Crystal, Symmetry, System, Theory, Remark, Work function φ [eV]
(11-20) CaY₃ surface, "P-6m2, no. 187", 7.2 Å thick, DFT-HSE06, -, 2.8
(100) CaGa₄ surface, "I4/mmm, no. 139", 8.6 Å thick, r2SCAN+D3(BJ)-ATM, -, 4.0
(0001) Co₃Zn₂Ge₂ surface, "R-3m, no. 166", 6.4 Å thick, TASK, -, 3.5
(11-20) Ti₂PdN surface, "R-3m, no. 166", 4.4 Å thick, HISS, -, 3.6
FeNiSe₄, "C2/m, no. 12", "sheet, 2-layer", HSEsol, doubtful: this k-mesh is coarse for a metal, 5.3
(10-10) PdF₃ surface, "P321, no. 150", 10.9 Å thick, DFT-HSE06, -, 8.7
(001) Mg₂PdSn₂ surface, "I4₁/amd, no. 141", 9.8 Å thick, mBEEF, -, 4.1
Sb₂SSeTe, -, "Sn atom occupying a Sb lattice site (Sn_{Sb}) (site 4 of 6) in a sheet, 1 out of 18", DFT-r2SCAN, "doubtful: the cells may differ in a second way, such as a distortion that only some of them made, so their differences needn't come from the stated change", 5.3
(110) Heusler MgPd₂Sb surface, -, 9.1 Å thick, DFT (LDA), doubtful, 4.5
(010) La₅YAs₆ surface, "C2/m, no. 12", 19.3 Å thick, DFT (LDA), -, 3.4
GaAlSe₃, -, "neutral Al vacancy defect (Vac_{Al}) in a sheet, supercell size: 60 atoms", r2SCAN+D3(BJ)-ATM, doubtful, 6.2
CaCu2As2, P4/nmm, "(100) surface, 4.1 Å film", DFT-r2SCAN, -, 4.2
(11-20) NiAs-type AlP surface, -, 8.9 Å thick, DFT (LDA), -, 5.5
InGa3AsSb3, Cm, "(010) surface, 11.0 Å film", DFT-PBEsol, -, 4.4
Pd2Bi, P-62m, "(10-10) surface, 13.3 Å film", DFT-HSE06, -, 4.4
(11-20) AuPd₂InSn₂ surface, "P-3m1, no. 164", 4.6 Å thick, DFT-r2SCAN, -, 4.6
HfTiInN, P-3m1, "(10-10) surface, 8.2 Å film", HSE12, -, 3.8
(010) PuNiC₂ surface, "Amm2, no. 38", 9.0 Å thick, rVV10, -, 3.9
(010) SrZnGa surface, "Imm2, no. 44", 11.3 Å thick, HISS, -, 3.8
(11-20) Ti₂NbAl₃ surface, "P-3m1, no. 164", 6.8 Å thick, DFT-PBEsol, -, 4.4
(10-10) Pd₂Au₃CuSn₆ surface, "P-3m1, no. 164", 7.2 Å thick, r2SCAN+SOC, -, 4.3
(100) YCo₂Si₂ surface, "I4/mmm, no. 139", 7.7 Å thick, DFT-r2SCAN, -, 4.3
(110) ZrAuZn₂ surface, "F-43m, no. 216", 11.4 Å thick, r2SCAN+rVV10+SOC, -, 4.4
(100) AuAl surface, "Pnma, no. 62", 6.2 Å thick, rVV10, -, 4.4
(110) pyrite-type PdN₂ surface, -, 5.1 Å thick, HSE03, doubtful, 4.9
(110) ZrTi₂V₂N₅ surface, "I4/mmm, no. 139", 4.2 Å thick, r2SCAN+rVV10, -, 2.8
(101) Hf₃Zn₂ surface, "P4/mmm, no. 123", 9.5 Å thick, DFT-HSE06, -, 4.0
(001) Au₄Ag₃ surface, "Immm, no. 71", 10.0 Å thick, DFT-r2SCAN, -, 4.9
(110) V₅WRu₄ surface, "P4/mmm, no. 123", 6.3 Å thick, BEEF-vdW, -, 4.9
Ru2Ir, P-3m1, "(10-10) surface, 4.7 Å film", DFT-PBEsol, -, 5.2
(10-10) AmCl₃ surface, "P6₃/m, no. 176", 12.7 Å thick, PBEsol+SOC, doubtful, 6.3
(010) ScMo₅ surface, "Cmmm, no. 65", 9.6 Å thick, DFT-HSE06, -, 3.8